Simulation summary

r²SCAN predicts that orthorhombic indium molybdenum nitride InMo2N3 in Cmcm has a ρ of 8.44 g cm⁻³, an E_compound − E_competing phases of 308 meV per atom, a crystal binding energy relative to isolated atoms of 4.82 eV/atom and a density of states at the Fermi level of 0.20 per eV per atom. r²SCAN gives hexagonal lithium chromium niobium oxide Li2CrNbO4 in P6_3/mmc a volume per atom of 9.1 Å3/atom.